Cu2InGaSe2Te2 (C2), (001) biaxial strain, ε = +3% by r2SCAN+rVV10 → strain energy per atom 15.23 meV/atom, average in-plane normal stress (+ tensile, − compressive) 3.101 GPa
high-pressure δ-V2O5, (010) biaxial strain, ε = +3% by DFT (PBEsol) → strain energy per atom 14.50 meV/atom, average in-plane normal stress (+ tensile, − compressive) 7.409 GPa
MgYScHfO6 (R3), (0001) biaxial strain, ε = -1.2% by MACE-MPA-0+D3(BJ) (machine-learned potential) → strain energy per atom 3.552 meV/atom, average in-plane normal stress (+ tensile, − compressive) -3.940 GPa
PbTa2O6 (P4/mmm), +0.75% uniaxial strain along [001] by SevenNet-l3i5+D3(BJ) (machine-learned potential) → strain energy per atom 0.702 meV/atom, axial stress under uniaxial loading (tensile positive) 2.098 GPa
stannite-type Cu2HgGeS4, strained +3.38% in shear between [001] and [110] by DFT (PBEsol) → strain energy per atom 2.681 meV/atom, shear component of the stress tensor 1.308 GPa
Na2Pd3O4 (Immm), uniaxial strain ε = +2% along [001] by r2SCAN+D3(BJ) → strain energy per atom 1.729 meV/atom, axial stress under uniaxial loading (tensile positive) 2.265 GPa
NaZnAsO4 (I-4), uniaxial strain ε = +1% along [100] by DFT-LDA → strain energy per atom 0.157 meV/atom, axial stress under uniaxial loading (tensile positive) 0.402 GPa
KAgF2 (P63/mmc), +3% biaxial strain in the (11-20) plane by vdW-DF-cx → strain energy per atom 5.524 meV/atom, average in-plane normal stress (+ tensile, − compressive) 1.799 GPa
GeC (R-3m), -1.5% biaxial strain in the (10-10) plane by WC → strain energy per atom 8.469 meV/atom, average in-plane normal stress (+ tensile, − compressive) -6.794 GPa
SC16 GaAs (Pa-3), +3% strain along the [001] axis, no transverse cell relaxation by HSE06 hybrid DFT → strain energy per atom 7.454 meV/atom, axial stress under uniaxial loading (tensile positive) 3.740 GPa
Ge3C (R3m), uniaxial strain ε = -2.25% along [11-20] by PET-OMat-S (machine-learned potential) → strain energy per atom 2.864 meV/atom, axial stress under uniaxial loading (tensile positive) -2.255 GPa
Pb2SeTe (R-3m), (0001) biaxial strain, ε = -3% by optB88-vdW → strain energy per atom 12.35 meV/atom, average in-plane normal stress (+ tensile, − compressive) -2.006 GPa
B8 BaO, (10-10) in-plane biaxial strain of +2%, no out-of-plane cell relaxation by AM05 → strain energy per atom 8.871 meV/atom, average in-plane normal stress (+ tensile, − compressive) 3.341 GPa
Al3P2As (P3m1), (0001) biaxial strain, ε = +1.5% by GFN1-xTB (tight binding) → strain energy per atom 4.218 meV/atom, average in-plane normal stress (+ tensile, − compressive) 2.038 GPa
In3Ga2P2Sb3 (R3m), uniaxial strain ε = -0.5% along [0001] by r2SCAN meta-GGA → strain energy per atom 0.219 meV/atom, axial stress under uniaxial loading (tensile positive) -0.487 GPa
Sn5GeSi3C (Cm), (001) biaxial strain, ε = -1.5% by PET-OMat-S (machine-learned potential) → strain energy per atom 3.607 meV/atom, average in-plane normal stress (+ tensile, − compressive) -1.576 GPa